Simulation summary

ordered Mg$_{0.5}$Cd$_{0.5}$In$_{1.5}$Al$_{0.5}$O$_{4}$ (R3m) by optB88-vdW (remark: doubtful: it includes the strain energy of another functional's geometry) => energy of mixing from Mg2In3AlO8 and Cd2In3AlO8 in the R-3m structure 8.242 meV/atom